Computed values

We ran a test of r2SCAN+U's magnetic order (no splitting calculated) on Mo3MgO6 (space group C2, #5) (remark: not an altermagnet) and found that its mean altermagnetic splitting in HSE06 is 0.000 eV.
When PdNbO4 (space group Pnna) is calculated with r2SCAN meta-GGA, the magnetic moment is 0.00 μB per atom.
When Sn3AlMn2Si3 (space group Cmcm, #63) (u: 6.6, double counting: fixed, bands: pbesol, kelvin: 600) is calculated with PBEsol+DMFT at 600 K with U = 6.6 eV and a fixed double counting, paramagnetic, the paramagnet's gap by DMFT is 0.0 eV, the mass enhancement by DMFT is 1.17, the electronic heat capacity coefficient γ by DMFT, per formula unit is 10.7 mJ/(mol K²), the paramagnet's largest lasting local moment along one axis by DMFT is 0.18 μB and the largest instantaneous local moment along one axis by DMFT is 1.76 μB.
When aluminium fluoride (AlF3) (space group P42/m, #84) is calculated with r2SCAN meta-GGA, the density is 3.15 g/cm³, the energy above competing phases is 233 meV/atom and the cohesive energy is 5.19 eV/atom. Experiment gives AlF3 (R-3c) a cohesive energy of 5.35 eV per atom (heats of formation). Experiment gives AlF3 (trigonal, R-3c) a density of 3.1 g/cm³.